| crystal | space group | case | functional | remark | result |
|---|---|---|---|---|---|
| oxygen vacancy in amorphous InGaZnO₄ | - | mean value over the sites | HSE | a learned potential made the glass; not checked against measurements; the RPA puts such levels lower in energy; some of its traps are shallow in r2SCAN, and may ionise in a larger cell | transition level below conduction band (+2/0) -0.12 eV; transition level below conduction band (+2/0, after any downhill hop at each charge) -0.24 eV; transition level below conduction band (+2/0, with both charges kept at one site) 0.02 eV |
| 4H-SiC | P6₃mc | Zr at the Si position (ZrSi), substitutional 2a site bonded to 4 C, mean bond length at the site 1.88 Å, chemical-potential limit that minimises the formation energy, μ_Zr − μ_Zr(elemental) = -2.01 eV, μ_Si − μ_Si(elemental) = -0.59 eV | r²SCAN with HSE06 band edges | the defect may not keep this charge in a larger cell; not checked against measurements | formation energy with Fermi level at valence band top (charge -1) 6.78 eV |
| Gd-for-Hf substitution at the (010)-plane 180° ferroelectric domain wall in o-phase (Pca2_1) Hf₀.₅Zr₀.₅O₂ | - | X2^- mode changes sign across the DW, polar layers unshifted (locally Pbca), [001] layered cation ordering, q = -1, site (0, 0, 0) in the nonpolar reference cell, 1 defect/53 Å² of DW | r²SCAN+rVV10 | not checked against measurements; uncorrected for its images' field, which can attract the wall | binding energy to the wall (positive if they attract) 0.051 eV; size of its energy difference between the two domains 0.000 eV |
| zircon-type HfSiO₄ | - | oxygen divacancy (VO–VO), charge -3, spin 1/2, about C1 symmetry, nucleus: Si with 4 O at 1.59 to 1.64 Å, 3.21 Å from the atom with the most spin | HSE | the isotropic part lacks core polarization | isotropic ²⁹Si hyperfine coupling a -21.0 MHz; axial ²⁹Si hyperfine coupling b (A∥ = a + 2b) -1.28 MHz |
| perovskite CaTiO3 | - | (001) film at +1% biaxial strain, space group P1, pseudocubic axes a ≤ b | PBEsol on r²SCAN+rVV10 geometries | not checked against measurements | mean Born effective charge of O along a -3.04 e; mean Born effective charge of O along b -3.06 e; mean Born effective charge of O along c -3.14 e |
| amorphous SiO₂ surface with OSiMe3 and OH coverages of 2.1 and 2.1 nm⁻², respectively | - | etch step (*O)3Si(OH) + HF(g) → (*O)3SiF + H2O(g) (HF replacing OH), reaction site: Si, initial bonds to O: 1.60, 1.61, 1.62 and 1.65 Å, bond broken: 1.62 Å, cell area: 1.45 nm² | HSE06-D3(BJ)//r²SCAN+rVV10 with a ωB97M-V cluster correction | r2SCAN+rVV10 missed its lab check on barriers; one patch of a glass that a learned potential made; one site of one small amorphous model | activation barrier (from the adsorbed state) 1.20 eV; transition-state energy (relative to the separated reactants) 0.74 eV; reverse barrier (from the adsorbed products) 1.37 eV |
| InP | - | Ge at the In position (GeIn), charge state +1 | r²SCAN | - | on-site force constant of Ge (in any direction) 11.1 eV/Å² |
| oxidative addition reaction RhCl(CO)₂ + NH₃ → RhH(NH₂)Cl(CO)₂ in the gas phase | - | - | transition-state theory with Eckart tunneling on CCSD(T)//ωB97X-D3(BJ) | the same calculation in ωB97M-V missed its lab check on rates; may be far slower at low pressure; the pair may be trapped as a complex; its basis overbinds saddles with such heavy atoms, so the barrier is probably too low | log10 of the rate constant in cm³ molecule⁻¹ s⁻¹ (100 °C, high-pressure limit) -20.8; log10 of the rate constant in cm³ molecule⁻¹ s⁻¹ (200 °C, high-pressure limit) -19.3; log10 of the rate constant in cm³ molecule⁻¹ s⁻¹ (300 °C, high-pressure limit) -18.2; log10 of the rate constant in cm³ molecule⁻¹ s⁻¹ (400 °C, high-pressure limit) -17.5 |
| an isolated pair of neutral Co and Kr atoms | - | lowest electronic state found, head-on collision, by centre-of-mass energy | scalar-relativistic LDA | not checked against measurements | distance of closest approach (at 1000 eV) 0.576 Å; distance of closest approach (at 3000 eV) 0.3995 Å |
| the aqueous cleavage of the Si-N bond of Si(SiH3)(NH2)2-NHSiH3 (a cluster model of silicon-rich nitride) by acid hydrolysis with H3O⁺ | - | 3 further explicit waters, etchant at 1 mol/L, associative path | PBE0-D3(BJ)/SMD//B3LYP-D4 | this method missed its lab check; probably overstates the barrier, as another protonated group would leave first; ωB97M-V's Si-N barriers are far below those from measured etch rates | Gibbs energy barrier at 25 °C (largest rise from the reactants or any minimum reached first, even off the path) 56.4 kJ/mol; log10 of the Eyring rate per bond in s⁻¹ (25 °C, 1 mol/L of etchant) 2.9 |
| hydroxylated monoclinic HfO2(-111), with 2.3 terminal OH and 2.3 bridging OH per nm², after adsorbing 3.1 HCl per nm² | - | 1.31 nm² cell | r²SCAN+rVV10 | a rebuilt layer, which a real surface needn't reach | number of broken back bonds in the cell 1 |
| GeAsSe | Pnna | Fe at an interstitial site (Feᵢ), dopant-favourable growth limit, μ_Fe − μ_Fe(elemental) = -0.28 eV | r²SCAN+rVV10 with HSE06 band edges | a lower state may be missing; the defect may not keep this charge in a larger cell; not checked against measurements | formation energy with Fermi level at valence band top (charge -4) 11.74 eV |
| Hf₀.₅Zr₀.₅O₂:Ce (Pca2₁, Ce on 6.25% of cation sites) | - | (111) layer under equibiaxial strain of -2%, one Hf₁₅Zr₁₅Ce₂O₆₄ special quasi-random cell, domain-wall-free switching with interchange of spacer and polar sublayers | r²SCAN+rVV10 | - | volume per cation site (at the transition state) 33.75 Å³; calculated band gap (at the transition state) 2.62 eV |
| Rh3Pb2Se2 | R-3m | r2SCAN structure | LAK | - | mean Fermi velocity 3.86 ×10⁵ m/s |
| bulk crystalline ZrF₄ | C2/c | etch reaction ZrF4(s) + 3 H(Me2amd)(g) → ZrF(Me2amd)3(g) + 3 HF(g) (Me2amd = N,N'-dimethylacetamidinate) | r²SCAN+rVV10 | - | overall reaction energy per atom removed 4.00 eV |
| gas-phase reaction Ir(hfac)(cod) → Ir(cod) + hfac | - | cod: 1,5-cyclooctadiene, hfac: hexafluoroacetylacetonato | a collision-limit estimate on PBE0-D3(BJ) | not checked against measurements | log10 of an upper bound on the high-pressure rate constant in s⁻¹ (200 °C) -34.7; log10 of an upper bound on the high-pressure rate constant in s⁻¹ (300 °C) -24.8; log10 of an upper bound on the high-pressure rate constant in s⁻¹ (400 °C) -17.8 |